Task: estimate the r²SCAN+rVV10 result for a parallel-plate capacitor of wurtzite-type Al$_{0.67}$Sc$_{0.33}$N(0001) with both Mo(110) plates grounded (8 cation planes thick, ordered alloy with zigzag chains of the rarer cation, bcc Mo strained to fit the film, single domain, with Ti in place of the metal of the electrode's first plane at its top interface, polarized away from the top interface, at the interface that the polarization points toward) (remark: not checked against measurements).
Answer: interfacial separation (outermost film cations to first electrode plane) 2.58 Å, buckling Δz of the first electrode plane 0.47 Å, Bader charge per unit area of the electrode half nearer the interface -3.37 e/nm², mean Bader charge on the outermost nitrogen atoms of the film -2.21 e and maximum protrusion of film nitrogen beyond the film's outermost cations -0.31 Å

Task: estimate the RPBE result for niobium diffusion along the (10$\bar{1}$1)[1$\bar{2}$10] symmetric tilt grain boundary in hexagonal close-packed ruthenium (remark: the same calculation in r2SCAN missed its lab check).
Answer: E$_{m}$ of the substitutional Nb–Ru vacancy pair along [1$\bar{2}$10] 1.78 eV and E$_{m}$ of the substitutional Nb–Ru vacancy pair along [10$\bar{1}$$\bar{2}$] 2.44 eV

Q: What does r²SCAN+rVV10 give for La,Cl-codoped t-ZrO$_{2}$ (P42/nmc) with 6.25% La on the cation sublattice and 3.12% Cl on the anion sublattice (σ = 0, single SQS configuration, Zr$_{30}$La$_{2}$O$_{62}$Cl$_{2}$) (remark: the tetragonal cell is distorted, and is tetragonal only on average)?
A: The effective coordination number of La is 7.3, the mean La bond length is 2.432 Å, the effective coordination number of Zr is 6.5, the mean Zr bond length is 2.150 Å, the effective coordination number of Cl is 3.5 and the mean Cl bond length is 2.621 Å.

Q: What does DD-r²SCAN give for a vacancy of In next to a vacancy of O in bixbyite In2O3 (Ia-3) (on the In site with 6 O neighbours at a mean 2.19 Å, net spin 1 μB at charge +2 and 0 μB at charge +1) (remark: one charge is never the lowest (negative U))?
A: The ε(+2/+1) − E$_{v}$ is 2.07 eV and the E$_{c}$ − ε(+2/+1) is 1.45 eV.

Q: What does r²SCAN with semicore states give for a Zn atom (bonded to 4 O at 1.87 to 2.03 Å) in amorphous In-Zn-O with In:Zn = 1:3 (melt-quench model no. 7, without defects) (remark: such values missed their lab check; a learned potential made the glass)?
A: The ⁶⁷Zn C_Q is -22.7 MHz.

Q: What does HSE06 at r²SCAN's lattice give for N on O's site next to interstitial H in HfO2 (Pca21) (charge +2, at a 3-fold site of O, C1 symmetry, local vibrational mode: the 2nd highest of 4, a bend or wag of H across its bond to N)?
A: The ν$_{harm}$ is 1404 cm⁻¹.

Q: What does ωB97M-V/SMD//B3LYP-D4 give for the first transition state for Si-N bond cleavage in the silicon nitride cluster model SiF$_{3}$-N(SiH$_{3}$)$_{2}$ by H$_{3}$PO$_{4}$ in water (6 further explicit waters, etchant at 1 mol/L, associative path; at this point: Si-O forms and H transfer)?
A: The WBI(Si–N_leaving) is 0.81, the IAO partial charge of the central Si is 2.02 e, the IAO charge on the leaving N is -1.34 e and the Si-O Wiberg bond order (forming bond) is 0.15.

Task: estimate the G0W0@ωB97X-D3(BJ)//ωB97X-D3(BJ) result for gaseous GeMe3(dmae) (name: (2-dimethylaminoethoxy)trimethylgermane).
Answer: electron binding energy of occupied level 1, numbered downward from the highest with degenerate levels taken together 8.6 eV, electron binding energy of occupied level 2, numbered downward from the highest with degenerate levels taken together 9.5 eV, electron binding energy of occupied level 3, numbered downward from the highest with degenerate levels taken together 10.1 eV, electron binding energy of occupied level 4, numbered downward from the highest with degenerate levels taken together 10.8 eV, electron binding energy of occupied level 5, numbered downward from the highest with degenerate levels taken together 12.5 eV and electron binding energy of occupied level 6, numbered downward from the highest with degenerate levels taken together 12.9 eV